r2SCAN predicts that monoclinic As2BeGe2MgP2 (space group C2) has a B_0 of 73 GPa.
MACE-MPA-0+D3(BJ) (machine-learned potential) gives monoclinic O8ScTa2Y (space group P2) a B_0 of 133 GPa.
PBEsol predicts that hexagonal CHfNbSn (space group P-6m2) has a B_0 of 164 GPa.
r2SCAN predicts that Mg2LaAg (space group F-43m) has a B_0 of 48 GPa.
PBEsol predicts that orthorhombic Ba2CaF6 (space group Immm) has a B_0 of 67 GPa.
SevenNet-l3i5 (machine-learned potential) predicts that monoclinic CaCl4Tl2 (space group C2/m) has a B_0 of 13 GPa.
r2SCAN gives In6AlAs6Sb (space group R3m) a B_0 of 57 GPa.
PBEsol predicts that rhombohedral AsNaSn (space group R3m) has a B_0 of 30 GPa.
SG4 predicts that rhombohedral Cl6KRb2Tl (space group R-3) has a B_0 of 13 GPa.
PBEsol gives tetragonal Rh2ScZr (space group P4/mmm) a B_0 of 158 GPa.
PBEsol predicts that orthorhombic AlMgZr2 (space group Cmmm) has a B_0 of 90 GPa.
SevenNet-l3i5 (machine-learned potential) predicts that tetragonal CaPdSn (space group P4/nmm) has a B_0 of 40 GPa.
HSE06 predicts that monoclinic CdMgS2Se2Zn2 (space group Pm) has a B_0 of 60 GPa.
PET-OMAD-S (machine-learned potential) gives tetragonal PdV (space group P4/mmm) a B_0 of 208 GPa.
PET-OMat-S (machine-learned potential) gives cubic Cu3GeN (space group Pm-3m) a B_0 of 124 GPa.
MACE-MPA-0 (machine-learned potential) predicts that LuZr3 (space group Pmm2) has a B_0 of 81 GPa.
LDA predicts that tetragonal AlC2Hf (space group P4/mmm) has a B_0 of 222 GPa.
N12 predicts that Ga2InAsSb2 (space group Imm2) has a B_0 of 51 GPa.
PBEsol predicts that cubic AgCaCuY (space group F-43m) has a B_0 of 61 GPa.
r2SCAN gives cubic CoPtSi (space group F-43m) a B_0 of 221 GPa.
MACE-MPA-0 (machine-learned potential) predicts that hexagonal O5SeTi6 (space group P-62m) has a B_0 of 188 GPa.
r2SCAN gives PdCuSc2 (space group Fm-3m) a B_0 of 107 GPa.
PBEsol gives monoclinic FO4Sb2Tl (space group C2/m) a B_0 of 66 GPa.
PBEsol predicts that ZrGeO4 (space group I41/a) (at 15 GPa) has a B_0 of 288 GPa. Experimentally, ZrGeO4 (I41/a) at ambient pressure has a bulk modulus of 238 GPa.
CAM-B3LYP gives triclinic AsGe2P2SbZn2 (space group P1) a B_0 of 73 GPa.
PBEsol gives orthorhombic tantalum(V) oxide (space group Cmmm) (P = 3 GPa) a B_0 of 243 GPa.
PBEsol gives tetragonal AlGeSrZn2 (space group I4mm) a B_0 of 62 GPa.
PET-MAD-S 1.6 (machine-learned potential) predicts that CdHg4S2Se3 (space group Imm2) has a B_0 of 49 GPa.
PET-OMat-S (machine-learned potential) gives tetragonal AgHf2In (space group P4/mmm) a B_0 of 106 GPa.
PBEsol gives tetragonal BiLi6Sb (space group P4/mmm) (SL with (m, n) = (1, 1)) a B_0 of 32 GPa.
r2SCAN gives hexagonal Ag3Al (space group P-6m2) a B_0 of 106 GPa.
MACE-MPA-0 (machine-learned potential) predicts that orthorhombic Al9Ta2Ti (space group Fmmm) has a B_0 of 152 GPa.